{"compound": "elemental silicon", "system": "Y in an interstitial position (Y_i), charge 0, spin 3/2, about Td symmetry", "method": "HSE", "remark": "the ground state is unsure; probably depends on the cell's size", "total net spin on silicon atoms [electrons]": 2.57, "total net spin on yttrium atoms [electrons]": 0.43}